* BeCdGe2As4 (space group I-4): DFT-HSE06 cell volume per atom 22.4 Å³/atom
* anti-CdI2-type Ti2O, uniaxial strain ε = +2% along [1-100]: DFT-HSE06 cell volume per atom 12.0 Å³/atom
* Cs2Ga2Bi2O (space group C2/m): r2SCAN+rVV10 cell volume per atom 31.3 Å³/atom
* MgZnP (space group C2/m): DFT-r2SCAN cell volume per atom 18.4 Å³/atom
* TaRh2Cu (space group Fm-3m): HISS+SOC cell volume per atom 14.0 Å³/atom
* ilmenite-type ZnTiO3 (space group R-3), +1.5% uniaxial strain along [0001]: rigid-ion Morse (force field) cell volume per atom 10.5 Å³/atom
* Ba3In4O9 (space group R-3): MACE-MPA-0+D3(BJ) (machine-learned potential) cell volume per atom 15.8 Å³/atom
* PdPt3Al8 (space group Pm-3m): EAM (force field) cell volume per atom 17.1 Å³/atom